DFT results

OFR2 gives PtNiSi4 [R-3m] an average volume per atom of 14.6 Å³ per atom. HSE06 hybrid DFT predicts that HgZnS2 [Pna21] (+2% biaxial strain in the (001) plane) has a lowest zone-center optical phonon frequency (negative if imaginary) of 32.93 cm⁻¹. r2SCAN meta-GGA predicts that BaNiSn$_3$ [I4mm] (remark: without LO-TO splitting) has a highest Γ-point phonon frequency of 191 cm⁻¹. r2SCAN meta-GGA predicts that gamma′-AlNi$_3$ (ε$_{biax}$ = +2.4% in the (110) plane) has an average volume per atom of 11.3 Å³ per atom.